{"compound": "zinc blende GaAs", "space_group": "F4̄3m, #216", "system": "complex of a S dopant on an As site and a missing As atom, net spin 0 μB at charge 0 and 1 μB at charge -1", "method": "DD-r2SCAN", "remark": "the same atoms are lower as another defect; it has rearranged away from the named sites; such values missed their lab check", "vertical defect-to-conduction-band transition energy, initial charge -1 [eV]": 1.06, "vertical photoluminescence energy for hole capture at charge -1 [eV]": 0.29}
{"compound": "diamond cubic Si", "system": "complex of Ge at a substitutional site and N at an interstitial site, net spin 1 μB at charge 0 and 0 μB at charge -1, in a metastable form at charge -1", "method": "HISS", "remark": "such values missed their lab check", "vertical defect-to-conduction-band transition energy, initial charge -1 [eV]": 0.36, "vertical photoluminescence energy for hole capture at charge -1 [eV]": 1.06}
{"compound": "cubic Y2O3", "space_group": "Ia-3", "system": "Si on Y's site, on the Y site with 6 O neighbours at a mean 2.28 Å, net spin 0 μB at charge -1 and 1 μB at charge -2, in a metastable form at charge -2", "method": "DD-r2SCAN", "remark": "it has rearranged away from the named sites; such values missed their lab check", "vertical defect-to-conduction-band transition energy, initial charge -2 [eV]": 1.82}
{"compound": "ordered Hf₀.₅Zr₀.₅O₂", "space_group": "Pc, #7", "system": "complex of a W dopant on a Hf site and H at an interstitial site, net spin 1 μB at charge -2 and 0 μB at charge -3, in a metastable form at charge -2", "method": "HISS", "remark": "such values missed their lab check", "vertical defect-to-conduction-band transition energy, initial charge -3 [eV]": 1.92}
{"compound": "InGaZnO₄", "space_group": "P2/m, #10", "system": "complex of a N dopant on an O site and Zn on the Ga site, with its cations ordered, on the O site with 1 Ga + 3 In neighbours at a mean 2.15 Å, net spin 1 μB at charge +3 and 2 μB at charge +2, in a metastable form at charge +2", "method": "HISS", "remark": "it has rearranged away from the named sites; an unsure charge correction; such values missed their lab check", "vertical defect-to-conduction-band transition energy, initial charge +2 [eV]": 1.74, "vertical photoluminescence energy for hole capture at charge +2 [eV]": 2.30}
{"compound": "bixbyite In₂O₃", "space_group": "Ia3̄, #206", "system": "Re dopant on an In site, on the In site with 6 O neighbours at a mean 2.19 Å, net spin 0 μB at charge +4 and 1 μB at charge +3", "method": "HISS", "remark": "the host also self-traps holes; such values missed their lab check", "vertical optical transition energy for hole ionization at q = +4 [eV]": 1.80}
{"compound": "monoclinic HfO₂", "system": "complex of a missing O atom and H at an interstitial site, on the O site with 3 Hf neighbours at a mean 2.08 Å, net spin 1 μB at charge 0 and 0 μB at charge -1, in a metastable form at charge -1", "method": "HISS", "remark": "one charge is never the lowest (negative U); such values missed their lab check", "vertical defect-to-conduction-band transition energy, initial charge -1 [eV]": 2.46}
{"compound": "α-quartz SiO₂", "space_group": "P3₂21, #154", "system": "complex of a C dopant on a Si site and a Ge dopant on a Si site, net spin 0 μB at charge 0 and 1 μB at charge -1", "method": "HISS", "remark": "one charge is never the lowest (negative U); such values missed their lab check", "vertical defect-to-conduction-band transition energy, initial charge -1 [eV]": 4.16, "vertical photoluminescence energy for hole capture at charge -1 [eV]": 4.81}
{"compound": "baddeleyite (ZrO₂)", "system": "Mg dopant on a Zr site, net spin 1 μB at charge -1 and 0 μB at charge -2", "method": "DD-r2SCAN", "remark": "one charge is never the lowest (negative U); the host also self-traps holes; such values missed their lab check", "vertical optical transition energy for hole ionization at q = -1 [eV]": 2.97}
{"compound": "sapphire (Al₂O₃)", "system": "Re dopant on an Al site, net spin 1 μB at charge -3 and 0 μB at charge -4", "method": "HSE", "remark": "one charge is never the lowest (negative U); an unsure charge correction; such energies were too low in their lab check", "vertical defect-to-conduction-band transition energy, initial charge -4 [eV]": 2.56, "vertical photoluminescence energy for hole capture at charge -4 [eV]": 5.56}
{"compound": "β-Ga₂O₃", "system": "complex of a S dopant on an O site and a missing Ga atom, on the Ga site with 4 O neighbours at a mean 1.84 Å and the O site with 3 Ga neighbours at a mean 1.87 Å, net spin 0 μB at charge +1 and 1 μB at charge 0", "method": "DD-r2SCAN", "remark": "one charge is never the lowest (negative U); the same atoms are lower as another defect; a lower electronic state was found; it has rearranged away from the named sites; such values missed their lab check", "vertical defect-to-conduction-band transition energy, initial charge 0 [eV]": 4.05}
{"compound": "hexagonal La2O3", "space_group": "P-3m1", "system": "Ti on La's site, net spin 1 μB at charge 0 and 0 μB at charge -1, in a metastable form at charge 0", "method": "HSE", "remark": "the spin is unsure; a lower electronic state was found; such energies were too low in their lab check", "vertical defect-to-conduction-band transition energy, initial charge -1 [eV]": 1.84}
{"compound": "antiferrodistortive SrTiO₃", "system": "Mn dopant on a Ti site, net spin 4 μB at charge -1 and 5 μB at charge -2", "method": "DD-r2SCAN", "remark": "depends on the cell's size; may include a distortion of the host itself; such values missed their lab check", "vertical defect-to-conduction-band transition energy, initial charge -2 [eV]": 2.15, "vertical photoluminescence energy for hole capture at charge -2 [eV]": 1.60}